crystal; symmetry; system; method; remark; result; measured
barium metasilicate (BaSiO3); P212121; -; HSE06 with spin-orbit coupling where it matters, over all directions; -; electron effective mass 0.44 electron masses; -
HfTeO5; Cc; -; G₀W₀@r2SCAN (with r2SCAN's spin-orbit coupling added); -; "calculated least direct gap by G0W0 with spin-orbit coupling 3.60 eV; calculated excess of the least direct gap over the band gap by G0W0 with spin-orbit coupling 0.03 eV"; -
Ca2CdO3; Cmcm; (001) surface; r²SCAN; -; surface energy 0.67 J/m²; -
strontium germanate (SrGeO3); P-1; -; r²SCAN; -; "elongation of the equilibrium shape 1.41; flatness of the equilibrium shape 1.562; share of the equilibrium shape on its main form of face 39 %; mean surface energy of the equilibrium shape 0.67 J/m²; formation energy of a 5 nm particle -2.433 eV per atom; sphericity of the equilibrium shape 0.85"; -
barium gold oxide BaAuO2; C2/m; neutral O vacancy (V_O), O-rich; r²SCAN; -; formation energy 2.11 eV; -
Mg8Ag16Ge7SiO32 (101) surface; I-4; -; r²SCAN; -; surface energy 0.86 J/m²; -
Ba3BO3As; P63/mmc; neutral Ba vacancy (V_Ba), Ba-rich; r2SCAN+rVV10; -; formation energy 4.53 eV; -
Cu15Te8; P3m1; -; r²SCAN; -; volume 19.1 Å³ per atom; -
Ce2SbTe; P4/mmm; -; r2SCAN+rVV10; the magnetic order is undecided; "largest atomic moment 1.11 μB; magnetisation 0.00 T; size of the spin polarisation at Fermi level 0.00 %; lead of parallel spins over the best other order -1 meV per magnetic atom"; -
Y2Bi intermetallic; I4/mmm; -; r²SCAN; -; "shear modulus 32 GPa; Young's modulus 79 GPa"; -
silver magnesium indium selenide AgMgInSe3; C2221; -; r2SCAN+rVV10; -; "shear modulus 14 GPa; Young's modulus 38 GPa"; -
α-Bi2O3; P21/c; start: r²SCAN; G₀W₀@r2SCAN; -; "least direct gap by G0W0 from r2SCAN 3.66 eV; excess of the least direct gap over the band gap by G0W0 from r2SCAN 0.19 eV"; Bi2O3 (β, tetragonal, P-421c): band gap 2.58 eV
thorium palladium arsenide Th3Pd6As5; Pmmn; interstitial H (H_i); r²SCAN; -; "binding energy of one added H atom -0.04 eV; volume that one added H atom takes up 3.7 Å³; change of the cell's net moment with one H atom added 0.00 μB"; -
MgSi23; Pm-3n; dilute Ge solute; r²SCAN; -; "heat of solution of Ge -0.03 eV; heat of solution of Ge at saturation 0.41 eV; change of volume by one atom of Ge 2.8 Å³"; -
zirconium niobium molybdenum carbide Zr8Nb7MoC16; P-1; -; r²SCAN; -; bulk modulus 272 GPa; -
V3Si2O8; Pc; -; r2SCAN+U; -; magnetic moment 0.00 μB per atom; -
scandium niobium oxide ScNb3O9; C2/c; -; PBE0; -; "calculated least direct gap 6.01 eV; density 3.17 g/cm³; energy above competing phases 100 meV/atom"; -
copper zinc indium selenide CuZn2InSe4; I-4; -; r²SCAN; -; volume 23.6 Å³ per atom; -
NbGaSi; Cmcm; -; r²SCAN; -; bulk modulus 159 GPa; -
Sr2Si5N8 (001) surface; Pmn21; -; r²SCAN; may be polar; surface energy 2.21 J/m²; -
Ba2PtAu intermetallic; Amm2; -; r²SCAN; -; bulk modulus 40 GPa; -
KZnP; P63/mmc; -; r²SCAN; -; magnetic moment 0.00 μB per atom; -
TaW7 intermetallic; P4/mmm; interstitial N (N_i); r²SCAN; -; "binding energy of one added N atom -0.21 eV; volume that one added N atom takes up 9.1 Å³; change of the cell's net moment with one N atom added 0.00 μB"; -
La2SbI2; P-3m1; -; vdW-DF3-opt2; -; exfoliation energy 13.75 meV/Å²; -